Computed values

formula, space group, case, method, remark, result
trigonal Cd2 S3 Te1 Zn2, #156, -, MACE-MPA-0 (machine-learned potential), -, ΔH_f -0.58 eV per atom
Rb4AuBr2Cl, P2/m, -, r2SCAN meta-GGA, doubtful, directionally averaged hole effective mass (harmonic mean) 2.360 m₀
monoclinic C1 Si1, #12, -, r2SCAN meta-GGA, -, highest Gamma-point phonon wavenumber of the calculated cell 941.8 cm-1
tetragonal Fe2 N1 Ni1 Zn1, #123, -, DFT (PBEsol), -, elastic stiffness c13 121.5 GPa; elastic stiffness c33 363.2 GPa; elastic stiffness c44 84.06 GPa; maximum atom-resolved spin moment 1.698 μ_B; polycrystalline Poisson's ratio ν (Hill average) 0.288; isotropic aggregate V_P 6.379 km/s
Zr3Rh2AuAl3, P-62m, -, PET-MAD-S 1.6 (machine-learned potential), -, G_Hill 61.81 GPa; Young's modulus (Voigt–Reuss–Hill average) 162.3 GPa; elastic stiffness c11 232.8 GPa; elastic stiffness c12 85.24 GPa; elastic stiffness c13 126.6 GPa; elastic stiffness c33 162.8 GPa
AsTeBr, P63mc, -, LDA (VWN), -, calculated bandgap 0.80 eV
hexagonal N1 Sc1 Sn1 Zr1, #187, -, DFT-LDA, doubtful: it includes the strain energy of another functional's geometry, ΔH_f -1.50 eV per atom
trigonal Ba1 Mo1 O6 P1, #149, -, PBEsol+DMFT, not the ground state, calculated bandgap 0.53 eV
trigonal Hf1 S5 Se1 Sn2, #156, -, optPBE-vdW, -, electron effective mass m* 0.49 m₀
orthorhombic Cu1 W1, #59, -, SCAN+rVV10, doubtful: it includes the strain energy of another functional's geometry, ΔH_f 0.36 eV per atom
rhombohedral Au1 Ba2 N1, #166, -, r2SCAN meta-GGA, -, ΔH_f -0.71 eV per atom
CrB-type NbB, -, +0.8% (001) biaxial strain, SevenNet-0 (machine-learned potential), -, strain energy per atom 1.484 meV atom⁻¹; mean biaxial stress (tension positive) 2.561 GPa